{"compound": "trigonal CsBiHgBr6", "space_group": "P312", "method": "r2SCAN+rVV10", "hole mass (in the ab plane) [m_e]": 23, "hole mass (along c) [m_e]": 18}
{"compound": "AgCuPtF6", "space_group": "P42nm", "method": "r2SCAN+U", "mean Bader charge (Ag) [e]": 0.87, "mean Bader charge (Cu) [e]": 0.98, "mean Bader charge (Pt) [e]": 1.92, "mean Bader charge (F) [e]": -0.63}
{"compound": "monoclinic Ca3Hf2ZrP6", "space_group": "C2/m", "method": "r2SCAN", "volume [Å³ per atom]": 21.1}
{"compound": "tetragonal Cs2SrH4", "space_group": "I4/mmm", "method": "r2SCAN+rVV10", "energy above hull [meV/atom]": 23, "cohesive energy [eV/atom]": 2.28, "density [g/cm³]": 3.32}
{"compound": "ScHf5C6", "space_group": "C2/m", "method": "r2SCAN", "unscreened plasma energy of free electrons [eV]": 4.48, "lowest plasmon [eV]": 16.07, "plasmonic quality −ε1/ε2 at 633 nm": 0.14, "sunlight absorbed by an opaque piece [%]": 46, "daylight through a 10 nm film [%]": 38, "width of hyperbolic range [eV]": 0.00}
{"compound": "tetragonal Sc2MnPtC", "space_group": "P4/mmm", "method": "r2SCAN", "mean Bader charge (Sc) [e]": 1.68, "mean Bader charge (Mn) [e]": 0.65, "mean Bader charge (Pt) [e]": -2.04, "mean Bader charge (C) [e]": -1.98}
{"compound": "trigonal ordered Ta0.5Nb1.5CAs", "space_group": "P3m1", "method": "r2SCAN", "volume [Å³ per atom]": 14.3}
{"compound": "PdPt9Sb2", "space_group": "P4/mmm", "method": "r2SCAN", "absorption of a small sphere in water (400 to 700 nm) [μm²/μm³]": 11, "absorption of a small sphere in water (700 to 1350 nm) [μm²/μm³]": 2.8}
{"compound": "monoclinic YbYCl6", "space_group": "C2", "method": "r2SCAN+rVV10", "effective density of valence states at 300 K [per cm³]": 9.7e+20, "distance to the next valence band of its spin [eV]": 0.00}
{"compound": "orthorhombic SrCaB2O5", "space_group": "Pbca", "method": "r2SCAN", "elastic constant (C11) [GPa]": 110, "elastic constant (C12) [GPa]": 66.8, "elastic constant (C13) [GPa]": 32.7, "elastic constant (C22) [GPa]": 183, "elastic constant (C23) [GPa]": 57.7, "elastic constant (C33) [GPa]": 138}
{"compound": "MoMnNi2P4", "space_group": "Pmm2", "method": "r2SCAN", "electrons per atom (filled shells, Mo 4d)": 5.4, "band centre from the Fermi level (filled shells, Mo 4d) [eV]": -3.51, "electrons per atom (filled shells, Mn 3d)": 5.9, "band centre from the Fermi level (filled shells, Mn 3d) [eV]": -2.71, "electrons per atom (filled shells, Ni 3d)": 8.8, "band centre from the Fermi level (filled shells, Ni 3d) [eV]": -2.98}
{"compound": "triclinic C16H18Cu3N2O18P4", "space_group": "P-1", "method": "r2SCAN+rVV10", "elastic constant (C11) [GPa]": 26.6, "elastic constant (C12) [GPa]": 27.7, "elastic constant (C13) [GPa]": 28.2, "elastic constant (C22) [GPa]": 72.9, "elastic constant (C23) [GPa]": 27.6, "elastic constant (C33) [GPa]": 61.8}
{"compound": "cubic Nb6IrPt", "space_group": "Pm-3", "method": "r2SCAN", "colour CIELAB (L*)": 85, "colour CIELAB (a*)": -1, "colour CIELAB (b*)": 0.00, "colour CIELAB (C*)": 1}
{"compound": "orthorhombic Y6AlSi2", "space_group": "Immm", "method": "r2SCAN", "volume [Å³ per atom]": 26.1}
{"compound": "triclinic C11H10Cu2I2N2S", "space_group": "P-1", "method": "HSE06", "calculated band gap [eV]": 2.78}
{"compound": "hexagonal YCuSn", "space_group": "P6_3/mmc", "method": "r2SCAN", "permittivity at 633 nm (ε1)": -5.1, "permittivity at 633 nm (ε2)": 15}
{"compound": "hexagonal Ti5Te", "space_group": "P-62m", "method": "r2SCAN", "calculated band gap with spin-orbit coupling [eV]": 0.00}
{"compound": "rhombohedral Li2PtGa2", "space_group": "R-3m", "method": "r2SCAN", "colour CIELAB (L*)": 82, "colour CIELAB (a*)": -2, "colour CIELAB (b*)": 14, "colour CIELAB (C*)": 14}
{"compound": "YHfRhIr", "space_group": "F-43m", "method": "r2SCAN", "colour CIELAB (L*)": 71, "colour CIELAB (a*)": 8, "colour CIELAB (b*)": 12, "colour CIELAB (C*)": 14}
{"compound": "trigonal KFe(SO4)2", "space_group": "P-3", "method": "HSE06", "sizes of the largest moments within atomic spheres (Fe) [μB]": 4.11}
{"compound": "La4IrPd", "space_group": "P21/m", "method": "r2SCAN", "plasma frequency [eV]": 3.05, "rms Fermi velocity [×10⁵ m/s]": 3.22, "resistivity times mean free path [×10⁻¹⁶ Ω m²]": 18.3, "lowest plasma frequency [eV]": 2.69, "highest plasma frequency [eV]": 3.39, "resistivity times mean free path along best axis [×10⁻¹⁶ Ω m²]": 15.0}
{"compound": "trigonal FeCo3Ga2", "space_group": "P-3m1", "method": "r2SCAN", "shear modulus [GPa]": 102, "Young's modulus [GPa]": 260, "Poisson ratio": 0.27, "density [g/cm³]": 8.91, "hydrostatic bulk modulus [GPa]": 188, "universal anisotropy index": 0.83}
{"compound": "monoclinic BaSc(AsO4)2", "space_group": "C2/m", "method": "r2SCAN", "mean Bader charge (Ba) [e]": 1.69, "mean Bader charge (Sc) [e]": 2.21, "mean Bader charge (As) [e]": 2.86, "mean Bader charge (O) [e]": -1.20}
{"compound": "HfTiSn", "space_group": "P63/mmc", "system": "119Sn Mössbauer spectrum", "method": "r2SCAN", "isomer shift against CaSnO3 or SnO2 (Sn) [mm/s]": 1.53, "quadrupole splitting (Sn) [mm/s]": -0.51, "field gradient Vzz (Sn) [×10²¹ V/m²]": 6.14, "field gradient's asymmetry (Sn)": 0.00}
{"compound": "monoclinic La6ScZn2", "space_group": "C2/m", "method": "r2SCAN", "magnetisation [T]": 0.015, "spin polarisation at Fermi level [%]": 10}
{"compound": "NH4Ti(C2O4)2·2H2O", "space_group": "P6422", "method": "r2SCAN+U+rVV10", "field gradient Vzz (N) [×10²¹ V/m²]": -0.27, "field gradient's asymmetry (N)": 0.40, "quadrupole coupling size (N) [MHz]": 0.131, "highest NQR line (N) [MHz]": 0.112, "field gradient Vzz (Ti) [×10²¹ V/m²]": -7.65, "field gradient's asymmetry (Ti)": 0.67}
{"compound": "cubic Fr2NaAcF6", "space_group": "Fm-3m", "method": "r2SCAN with spin–orbit coupling", "valence spin splitting [meV]": 0.00, "valence spin splitting coefficient α [eV Å]": 0.00, "conduction spin splitting [meV]": 0.00, "conduction spin splitting coefficient α [eV Å]": 0.00}
{"compound": "monoclinic NiTeSe2", "space_group": "P2_1", "method": "r2SCAN+rVV10", "electron mass within layers [m_e]": 0.37, "electron density of states mass [m_e]": 1.8, "effective density of conduction states at 300 K [per cm³]": 6.2e+19, "distance to the next conduction band [eV]": 0.00, "hole mass [m_e]": 1.4, "hole mass within layers [m_e]": 2.3}
{"compound": "orthorhombic Ta3Ru4Sn", "space_group": "Pmmm", "method": "r2SCAN", "interband ε2 (0.5 eV)": 27, "interband ε2 (0.75 eV)": 15, "interband ε2 (1 eV)": 21, "interband ε2 (1.25 eV)": 22, "interband ε2 (1.5 eV)": 21, "interband ε2 (2 eV)": 25}
{"compound": "monoclinic NdP5", "space_group": "P2_1/m", "method": "r2SCAN", "elastic constant (C11) [GPa]": 96.4, "elastic constant (C12) [GPa]": 40.8, "elastic constant (C13) [GPa]": 38.4, "elastic constant (C22) [GPa]": 164, "elastic constant (C23) [GPa]": 39.0, "elastic constant (C33) [GPa]": 133}
{"compound": "Y2MgRu5Si2", "space_group": "P4/mbm", "method": "r2SCAN", "nearest neighbours (Ru–Si) [Å]": 2.36, "nearest neighbours (Mg–Ru) [Å]": 2.77, "nearest neighbours (Y–Si) [Å]": 2.81}
{"compound": "tetragonal Tl9GdSe6", "space_group": "I4/m", "method": "r2SCAN+rVV10", "sizes of spin moments (with spin-orbit coupling, Gd) [μB]": 6.96, "net spin moment (with spin-orbit coupling) [μB per formula unit]": 6.98}